Simulation summary

Within vdW-DF3-opt2, MgTaRuAu (F-43m) is found to have an enthalpy of formation of -0.12 eV per atom.
Within PET-OMat-S (machine-learned potential), monoclinic TiNb₃Co₂Si₄ (C2, monoclinic) is found to have an enthalpy of formation of -0.72 eV per atom.
Within DFT-PBEsol, triclinic NiPtCu₁₂ (P1̄, triclinic) is found to have an enthalpy of formation of -0.03 eV per atom.
trigonal HfZr₃Sb₂P₂ (P3m1, trigonal) was studied in DFT (LDA) (remark: doubtful: it includes the strain energy of another functional's geometry), where its enthalpy of formation equals -1.19 eV per atom.
Within DFT (r2SCAN), tetragonal Pt₅PdZn₄ (P4/mmm, tetragonal) is found to have an enthalpy of formation of -0.51 eV per atom.
Within DFT (r2SCAN), monoclinic MgVF₅ (C2/c, monoclinic) is found to have an enthalpy of formation of -3.45 eV per atom.
Within DFT (LDA), tetragonal Co₅Ir (P4/mmm, tetragonal) (remark: doubtful: it includes the strain energy of another functional's geometry) is found to have an enthalpy of formation of 0.07 eV per atom.
Within SevenNet-0 (machine-learned potential), CaTiGe2O7 (C2) is found to have an enthalpy of formation of -2.38 eV per atom.
tetragonal ZrV₂N (P4/nmm, tetragonal) was studied in OFR2, where its enthalpy of formation equals -0.99 eV per atom.
Within MACE-MPA-0 (machine-learned potential), orthorhombic Mg₂PtSn (Cmc2₁, orthorhombic) is found to have an enthalpy of formation of -0.58 eV per atom.
Be2GeSiSb4 (I-4) was studied in DFT (r2SCAN), where its enthalpy of formation equals 0.02 eV per atom.
tetragonal Co₄IrRhSi₂ (P4̄m2, tetragonal) was studied in DFT-PBEsol, where its enthalpy of formation equals -0.28 eV per atom.
monoclinic LiSnCl₃ (Pm, monoclinic) was studied in DFT-PBEsol, where its enthalpy of formation equals -1.35 eV per atom.
Within DFT (r2SCAN), TiRh6Au2 (Immm) is found to have an enthalpy of formation of -0.21 eV per atom.
orthorhombic Sr₂Cu₃O₅ (Immm, orthorhombic) was studied in DFT-PBEsol, where its enthalpy of formation equals -1.53 eV per atom.
rhombohedral Ga₇AlN₂Sb₆ (R3m, rhombohedral) was studied in DFT-PBEsol, where its enthalpy of formation equals 0.08 eV per atom.
monoclinic Cu₅Si (C2/m, monoclinic) was studied in vdW-DF2, where its enthalpy of formation equals 0.09 eV per atom.
Within hybrid DFT (HSE06), Cd3Zn3S2Se4 (P3m1) is found to have an enthalpy of formation of -0.79 eV per atom.
orthorhombic PbCdSnS₃ (Imm2, orthorhombic) was studied in DFT (r2SCAN), where its enthalpy of formation equals -0.58 eV per atom.
tetragonal Ta₈Ni₃Pt (I4₁22, tetragonal) was studied in PET-OMat-S (machine-learned potential), where its enthalpy of formation equals -0.29 eV per atom.
Within LAK, orthorhombic IrTl₂PO₈ (Cmmm, orthorhombic) (remark: doubtful: it includes the strain energy of another functional's geometry) is found to have an enthalpy of formation of -1.07 eV per atom.
orthorhombic VMn (Imma, orthorhombic) was studied in SCAN (remark: doubtful: it includes the strain energy of another functional's geometry), where its enthalpy of formation equals -0.11 eV per atom.
Within PET-MAD-S 1.6 (machine-learned potential), monoclinic HfW₃N₄ (C2/m, monoclinic) is found to have an enthalpy of formation of -0.63 eV per atom.
PdNi4 (C2/m) was studied in RPA@PBEsol (remark: doubtful: it includes the strain energy of another functional's geometry), where its enthalpy of formation equals -0.02 eV per atom.
orthorhombic Ti₃Mo (Imma, orthorhombic) was studied in DFT (r2SCAN), where its enthalpy of formation equals 0.01 eV per atom.
hexagonal NbIrSi (P6̄2m, hexagonal) was studied in MACE-MPA-0 (machine-learned potential), where its enthalpy of formation equals -0.76 eV per atom.
Within PET-MAD-S 1.6 (machine-learned potential), tetragonal In₄Ga₂N₃As₃ (P4̄m2, tetragonal) is found to have an enthalpy of formation of -0.09 eV per atom.
orthorhombic Fe₅Sn (Cmmm, orthorhombic) was studied in DFT-PBEsol, where its enthalpy of formation equals 0.09 eV per atom.
hexagonal HfTe (P6₃/mmc, hexagonal) was studied in DFT (r2SCAN), where its enthalpy of formation equals -0.66 eV per atom.
orthorhombic HfTi₂Ga₄ (Immm, orthorhombic) was studied in DFT (r2SCAN), where its enthalpy of formation equals -0.46 eV per atom.
monoclinic Mn₃Co₂IrSi₆ (C2/m, monoclinic) was studied in SevenNet-0 (machine-learned potential), where its enthalpy of formation equals -0.40 eV per atom.
tetragonal NbZrGe₂O₈ (P4̄2m, tetragonal) was studied in MACE-MPA-0 (machine-learned potential), where its enthalpy of formation equals -2.30 eV per atom.